First-principles data

[ωB97M-V//ωB97X-D3(BJ)] gaseous CHClI, name: chloroiodomethyl radical: ΔE for cation relaxation from the neutral equilibrium structure = -0.20 eV, energy of the relaxed anion relative to the anion at the neutral geometry = -0.97 eV
[LAK + Boltzmann transport with a constant mean free path] NaSn5 (P-421m), r2SCAN structure (remark: the same calculation in r2SCAN missed its lab check; so anisotropic that a polycrystal's value can lie far from the mean; numerically unsure, as it hardly conducts in one direction): ordinary Hall coefficient R0 at 295 K in a weak field parallel to a (negative for electron-like carriers) = -32.2 ×10⁻¹⁰ m³/C, ordinary Hall resistivity per unit field ρH/B at 295 K for weak B along c (negative for electron-like conduction) = -0.310 ×10⁻¹⁰ m³/C, ordinary RH at 295 K (low-field limit, directional average, negative if electron-like) = -21.6 ×10⁻¹⁰ m³/C
[r²SCAN ΔSCF] β-Si3N4 (P63/m), P on N's site, charge 0, on the N site with 3 Si at 1.73 to 1.74 Å, atom: N with 3 Si at 1.75 Å, 4.8 Å from the defect (remark: such values missed their lab check): N 1s BE shift referenced to the same crystallographic site in the pristine host = 0.18 eV, ΔEB(N 1s) relative to the perfect-crystal N site average = 0.29 eV, initial-state term of ΔEB(N 1s) (defective minus perfect crystal, same site) = 0.27 eV, final-state relaxation contribution to the N 1s BE shift from the perfect-lattice value at the same site = -0.09 eV
[transition-state theory on ωB97M(2)//PBE0-D3(BJ)] the gas-phase reaction HfCl4 + HF → HfFCl3 + HCl (remark: not checked against measurements; the reactants first form a complex; the barrier from the reactants' complex may be much higher): base-10 logarithm of the per-molecule reaction rate in s⁻¹ at 200 °C and p(co-reactant) = 100 Pa = 2.8, base-10 logarithm of the per-molecule reaction rate in s⁻¹ at 300 °C and p(co-reactant) = 100 Pa = 3.0, base-10 logarithm of the per-molecule reaction rate in s⁻¹ at 400 °C and p(co-reactant) = 100 Pa = 3.0